Calculated properties

HSE06 gives Ag substituting for Mg (10-fold site) in SrMg5Zn2 (Immm) (1 in 15) a substitution energy E$_{sub}$ of -0.2 eV.
LDA gives a substitutional Ge impurity at the Ga site (GeGa) (site 1 of 2) in Ga$_3$AlN$_2$P$_2$ (Amm2, No. 38) (1/18 substitution) (remark: doubtful: it includes the strain energy of another functional's geometry) a substitution energy E$_{sub}$ of 0.8 eV.
r²SCAN+D3(BJ)-ATM predicts that N substituting for O in Zr2O (P-3m1) (1 in 9) has a substitution energy E$_{sub}$ of 1.6 eV.
HSE06 gives a Br atom occupying a S lattice site (site 3 of 3) in La₃AgSnS₇ (P6₃) (site fraction 1/28) (remark: doubtful: it includes the strain energy of another functional's geometry) a substitution energy E$_{sub}$ of 1.3 eV.
WC gives a substitutional Hf impurity at the Rh site (HfRh) in CsCl-type RhIn (Pm-3m, No. 221) (1/16 substitution) (remark: doubtful: it includes the strain energy of another functional's geometry) a substitution energy E$_{sub}$ of 1.3 eV.
mBEEF gives V substituting for Ti in 1T-TiTe2 (P-3m1) (1 in 9) (remark: doubtful: it includes the strain energy of another functional's geometry) a substitution energy E$_{sub}$ of 0.9 eV.
SevenNet-l3i5+D3(BJ) (machine-learned potential) gives Cl substituting for O (3-fold site) in La2PbSnO6 (R3) (1 in 24) a substitution energy E$_{sub}$ of 1.7 eV.
PET-OMat-S (machine-learned potential) predicts that a substitutional Ga impurity at the Si site (GaSi) in NbSiSe (P4/nmm, No. 129) (1/8 substitution) (remark: doubtful: it includes the strain energy of another functional's geometry) has a substitution energy E$_{sub}$ of 0.5 eV.